First-principles data

## Nb2IrPtSi2 (P21/c), 2 + 2 superlattice
r2SCAN meta-GGA results
mean distance from Pt to its 4 nearest neighbours: 2.443 Å
mean distance from Ir to its 4 nearest neighbours: 2.421 Å